Simulation summary

- IrSbAs (100) in P2$_1$/c, no. 14, d$_{slab}$ = 11.6 Å: r²SCAN+D3(BJ)-ATM surface energy per unit area 1.45 J/m^2
- Ni$_8$N in Fm$\bar{3}$m, no. 225: PBEsol+DMFT long-time d-shell moment in the paramagnet (maximum over sites) 0.577 μ_B, maximum short-time (τ = 0) d-shell moment 1.061 μ_B, quasi-particle mass in units of the bare band mass 2.434
- Nb$_2$TaO$_6$ (101) in P4$_2$/mnm, no. 136, d$_{slab}$ = 8.6 Å: TASK density of electronic states g(E) within roughly 0.2 eV on either side of the Fermi level 0.346 states/eV per atom
- Hf2MoO6 in P-1, V substituting for Mo, 1 in 4: PBEsol net spin magnetisation per cell 7 μ_B, maximum spin magnetic moment on a single atom 1.355 μ_B